We ran r2SCAN+rVV10 on the reaction Ge-S + HBr → Ge-Br + H-S of one molecule with one Ge-S bond in non-crystalline GeS<sub>2</sub> (transition state for one 2.35 Å Ge–S bond chosen for a low TS energy, attacked Ge bonded to 2 S, leaving S bonded to 2 Ge with a bond angle of 83°) (remark: a learned potential made the glass) and found that its Bader charge on the attacked Ge atom is 0.89 e, its AIM charge on the departing sulfur atom is -0.78 e, its QTAIM charge of the molecule's Br atom is -0.16 e and its QTAIM charge of the transferred H atom is 0.20 e.
We ran r2SCAN+rVV10 on the reaction Ge-Ge + HF → Ge-F + H-Ge of one molecule with one Ge-Ge bond in non-crystalline GeSe (at one 2.59 Å bond picked for a low transition state, with the attacked Ge bonded to 2 Se and 1 Ge, and the leaving Ge to 3 Se and 1 Ge at angles of 107°, 116° and 122° to the bond, at the transition state) (remark: a learned potential made the glass) and found that its Bader charge on the attacked Ge atom is 0.80 e, its AIM charge on the departing germanium atom is 0.63 e, its QTAIM charge of the molecule's F atom is -0.81 e and its QTAIM charge of the transferred H atom is 0.74 e.
When the reaction Ge-O + CH3OH → Ge-OCH3 + H-O of one molecule with one Ge-O bond in non-crystalline GeO<sub>2</sub> (product state, one 1.77 Å Ge–O bond chosen for a low-energy product, attacked Ge bonded to 4 O, leaving O bonded to 2 Ge at 111° to the reacting bond) is calculated with r2SCAN+rVV10 (remark: a learned potential made the glass; other bonds change too; the attacked bond doesn't fully break), the Bader charge on the attacked Ge atom is 2.52 e, the AIM charge on the departing oxygen atom is -1.27 e, the QTAIM charge of the molecule's O atom is -1.17 e and the QTAIM charge of the transferred H atom is 0.67 e.
We ran r2SCAN+rVV10 on the reaction Ge-Se + H2S → Ge-SH + H-Se of one molecule with one Ge-Se bond in non-crystalline GeSe<sub>2</sub> (pre-reaction complex at one 2.4 Å bond chosen for a low-energy transition state, attacked Ge bonded to 4 Se, leaving Se bonded to 2 Ge, Ge–Se–Ge angle 81°) (remark: a learned potential made the glass) and found that its Bader charge on the attacked Ge atom is 0.99 e, its AIM charge on the departing selenium atom is -0.51 e, its QTAIM charge of the molecule's S atom is 0.04 e and its QTAIM charge of the transferred H atom is 0.00 e.